DFT results

Q: What does DFT (PBE) give for tetragonal PtCoAl2 intermetallic (P4/mmm)?
A: The density is 9.663 g/cm³, the mean distance to the nearest neighbour is 2.547 Å, the lattice constant a is 2.999 Å, the lattice constant c is 5.885 Å and the mean distance from the Pt site to its 14 nearest neighbours is 2.794 Å.

Task: estimate the DFT (PBE) result for zinc-blende PbTe.
Answer: density 5.636 g/cm³, mean distance to the nearest neighbour 3.176 Å, lattice constant a 7.335 Å and mean distance from the Pb site to its 4 nearest neighbours 3.176 Å
When PbTe (Fm-3m) is measured, the density is 8.16 g/cm³ (300 K).

Task: estimate the DFT (PBEsol) result for monoclinic Pb2HfRuO6 (lead hafnium ruthenium oxide) (C2/m).
Answer: density 10.20 g/cm³, mean distance to the nearest neighbour 2.109 Å, lattice constant a 9.789 Å, lattice constant b 5.657 Å, lattice constant c 5.700 Å and β of the conventional cell 125.4 °

Q: What does DFT (PBE) give for tetragonal Co2NiPt intermetallic (I4/mmm)?
A: The density is 12.61 g/cm³, the mean distance to the nearest neighbour is 2.567 Å, the lattice constant a is 3.630 Å and the mean distance from the Pt site to its 12 nearest neighbours is 2.587 Å.